Task: estimate the HSE06 result for the AgCu4 (1 1 0) surface (space group P4/nmm, no. 129) (slab thickness = 7.6 Å).
Answer: theoretical band gap 0.00 eV